Simulation summary

1. silicon (100) surface, 2×1 dimer reconstruction, with one hydrogen atom on each dimer atom, reaction Si-H* + hexyne → Si-(hexyne·H)* (hexyne = 3-hexyne), 1.18 nm² periodic slab model: optB88-vdW//r2SCAN+rVV10 (remark: r2SCAN+rVV10 missed its lab check on barriers; a higher saddle may lie on the way; an unconfirmed saddle) reaction barrier from the adsorbed state 1.22 eV, saddle-point energy relative to the isolated reactants 0.71 eV
2. α-cristobalite SiO₂(101) with 4.9 single Si-OH groups per nm², reaction O-Hf(NEtMe)3* + HCOOH → O-Hf(NEtMe)2(O2CH)* + HNEtMe (co-reactant's ligand exchange; following O-H* + Hf(NEtMe)4 → O-Hf(NEtMe)3* + HNEtMe; the grafted Hf is bonded to one O and one OH of the surface), 1.63 nm² simulation cell: RPBE//r2SCAN+rVV10 (remark: r2SCAN+rVV10 missed its lab check on barriers; a higher saddle may lie on the way; a lower path may exist; the saddle may be that of another motion) energy barrier measured from the adsorbed state 0.34 eV, energy of the transition state above the separated reactants 0.40 eV
3. otherwise clean Si0.5Ge0.5(001)-2×1, strained to the lattice of Si (−2.0%), reaction BCl2* → BCl* + Cl* (decomposition of an adsorbed fragment; the group's Cl moves to a surface Si atom that is two bonds from its site, and its B atom bonds to a surface Ge atom that is two bonds from its site) at the two atoms of one dimer (Si-BCl2 and Si-Cl), 2.36 nm² cell: rev-vdW-DF2//r2SCAN+rVV10 (remark: r2SCAN+rVV10 missed its lab check on barriers; a state with two lone dangling bonds may have a lower, spin-polarized form; one random arrangement of the alloy) barrier height with respect to the start of the path 0.67 eV, energy barrier of the reverse step 0.51 eV
4. NH₂/NH-terminated a-Si₃N₄ (4.3 NH₂ nm⁻², 4.3 NH nm⁻²), etch step (*N)3Si(NH2) + H2O(g) → (*N)2Si(NH2)(OH) + *NH (H2O breaking the Si-N back bond), Si site with initial Si-N bond lengths of 1.72, 1.75, 1.77 and 1.77 Å, cleavage of the 1.77 Å bond, 1.16 nm² surface cell: HSE06-D3(BJ)//r2SCAN+rVV10 (remark: r2SCAN+rVV10 missed its lab check on barriers; a lower path may exist; its edge-sharing tetrahedra may be unusually reactive; one patch of a glass that a learned potential made; one site of one small amorphous model; the surface is metastable, as it has a lower form) activation energy Ea with respect to the adsorbed reactant state 2.44 eV, ΔETS vs. isolated reactants 1.76 eV, Ea (reverse) 0.81 eV